Simulation summary

## a parallel bilayer of CdCl2 on HfSe2 sliding from AbC AbC to AbC BcA stacking, sites lettered from the bottom, anions in capitals, strained to a common lattice
HSE06-D3(BJ) on r²SCAN+rVV10 geometries results
remark: not checked against measurements
change in the electrostatic potential step (vacuum above minus below): -32.9 mV
switchable 2D polarization (half the magnitude of the change in the vertical dipole per area): 0.146 pC/m

## bilayer of HfSSe (S-Hf-Se from the bottom) sliding from AbC AcB to AbC BaC stacking, stacking order: bottom → top, anions: uppercase
HSE06-D3(BJ) on r²SCAN+rVV10 geometries results
remark: not checked against measurements
change in the electrostatic potential step (vacuum above minus below): -63.1 mV
switchable 2D polarization (half the magnitude of the change in the vertical dipole per area): 0.279 pC/m

## antiparallel bilayer of ZnI2 in the CdI2 structure undergoing interlayer sliding from AbC AcB to AbC BaC stacking, stacking order: bottom → top, anions: uppercase
r²SCAN+rVV10 results
remark: not checked against measurements
change in the electrostatic potential step (vacuum above minus below): -7.6 mV
switchable 2D polarization (half the magnitude of the change in the vertical dipole per area): 0.033 pC/m
interlayer binding energy: 12.69 meV/Å²
2D elastic constant C11 of one layer: 36.1 N/m
2D elastic constant C12 of one layer: 16.0 N/m

## bilayer of GaSe-type Ga2SeTe (Te-Ga-Ga-Se from the bottom) on ZrSe2 sliding from AbC AccA to AbC BaaB stacking, stacking sequence read from the bottom up, capital letters denote anions, lattice-matched by strain
rev-vdW-DF2 results
remark: not checked against measurements; rough, as the gap is nearly or fully closed
change in the electrostatic potential step (vacuum above minus below): -21.0 mV
switchable 2D polarization (half the magnitude of the change in the vertical dipole per area): 0.093 pC/m

## a parallel bilayer of CdI2-type ZnBr2 on SnS2 sliding from AbC AbC to AbC BcA stacking, sites lettered from the bottom, anions in capitals, strained to a common lattice
HSE06-D3(BJ) on r²SCAN+rVV10 geometries results
remark: not checked against measurements
change in the electrostatic potential step (vacuum above minus below): -15.0 mV
switchable 2D polarization (half the magnitude of the change in the vertical dipole per area): 0.066 pC/m

## a bilayer of GaSe-type Ga2SSe (Se-Ga-Ga-S from the bottom) on ZrS2 sliding from AbC AccA to AbC BaaB stacking, sites lettered from the bottom, anions in capitals, strained to a common lattice
HSE06-D3(BJ) on r²SCAN+rVV10 geometries results
remark: not checked against measurements
change in the electrostatic potential step (vacuum above minus below): -53.1 mV
switchable 2D polarization (half the magnitude of the change in the vertical dipole per area): 0.235 pC/m